[SnCl2(H2O)] in water, singlet trigonal-pyramidal species; B3LYP-D4/C-PCM with 12 explicit outer waters; average Sn–Cl bond length: 2.561 Å; d_avg(Sn–OH₂): 2.235 Å; number of H-bonds donated to outer-shell waters: 2; total number of HBs accepted from the outer solvating waters: 3